Computed values

At the DFT-PBEsol level, interstitial B at the Σ9 (221)[1-10] symmetric tilt grain boundary in fluorite CoSi2 (0.79 solute atoms per nm²) (remark: not checked against measurements; the solute's site lies off the boundary plane) shows a ΔE_seg, most stable site, referenced to the like site in bulk CoSi₂ (negative for binding) of -0.01 eV.